Calculated properties

compound & space group & system & theory & remark & result \\
\hline
β-Ga2O3 & C2/m & S on O's site, charge +3, spin 1/2, on the O site with 3 Ga at a mean 1.91 Å, about C1 symmetry, nucleus: S with 1 O at 1.58 Å and 2 Ga at 2.36 to 2.51 Å, part of the defect and with the most spin & PBEsol on HSE06 geometries & this charge is never the stable one & quadrupole coupling eQVzz/h of ³³S 38.1 MHz; net spin on the atom (in its Voronoi cell) 0.504 electrons \\
HfZrO4 & Pc & S on O's site, polar orthorhombic phase, Hf and Zr in alternate (001) planes, charge -1, spin 1/2, on the O site with 1 Hf and 2 Zr at a mean 2.11 Å, about C1 symmetry, nucleus: S with 2 Zr at 2.37 to 2.41 Å, 2 Hf at 2.47 to 3.00 Å and 2 O at 2.62 to 2.72 Å, part of the defect, 2.37 Å from the atom with the most spin & hybrid DFT (HSE06) & - & quadrupole coupling eQVzz/h of ³³S -7.44 MHz; field-gradient asymmetry η 0.52; net spin on the atom (in its Voronoi cell) 0.012 electrons; net s spin on the atom (in its PAW sphere) -0.001 electrons; net p spin on the atom (in its PAW sphere) -0.006 electrons; net d spin on the atom (in its PAW sphere) 0.005 electrons \\
monoclinic HfO₂ & P2₁/c, no. 14 & sulfur–hydrogen defect pair (S_O–Hᵢ), charge 0, spin 1/2, on the O site with 3 Hf at a mean 2.08 Å, about C1 symmetry, nucleus: S with 1 H at 1.84 Å and 3 Hf at 2.39 to 2.57 Å, part of the defect, 1.84 Å from the atom with the most spin & hybrid DFT (HSE06) & this charge is never the stable one & quadrupole coupling eQVzz/h of ³³S -20.1 MHz; field-gradient asymmetry η 0.27; net spin on the atom (in its Voronoi cell) 0.314 electrons; net s spin on the atom (in its PAW sphere) 0.008 electrons; net p spin on the atom (in its PAW sphere) 0.193 electrons; net d spin on the atom (in its PAW sphere) 0.009 electrons \\
diamond cubic Si & - & sulfur–tellurium defect pair (S_Si–Te_Si), charge +1, spin 1/2, about Cs symmetry, nucleus: S with 3 Si at 2.29 to 2.31 Å, part of the defect, 2.31 Å from the atom with the most spin & DD-PBE0 on HSE06 geometries & probably depends on the cell's size; sensitive to the k-mesh & quadrupole coupling eQVzz/h of ³³S 29.8 MHz; net spin on the atom (in its Voronoi cell) 0.029 electrons \\
alpha-quartz SiO₂ & P3₂21, no. 154 & sulfur–sodium defect pair (S_O–Naᵢ), charge 0, spin 1/2, about C1 symmetry, nucleus: S with 2 Si at 2.06 to 2.24 Å and 1 Na at 2.69 Å, part of the defect, 2.24 Å from the atom with the most spin & hybrid DFT (HSE06) & - & quadrupole coupling eQVzz/h of ³³S -19.4 MHz; field-gradient asymmetry η 0.69; net spin on the atom (in its Voronoi cell) 0.027 electrons; net s spin on the atom (in its PAW sphere) 0.003 electrons; net p spin on the atom (in its PAW sphere) 0.016 electrons; net d spin on the atom (in its PAW sphere) 0.001 electrons \\
wurtzite AlN & P63mc & S on N's site next to Ti on Al's site, charge +1, spin 1/2, about Cs symmetry, nucleus: S with 3 Al at 2.21 Å and 1 Ti at 2.36 Å, part of the defect, 2.36 Å from the atom with the most spin & DD-PBE0 on HSE06 geometries & - & quadrupole coupling eQVzz/h of ³³S 0.89 MHz; net spin on the atom (in its Voronoi cell) 0.022 electrons \\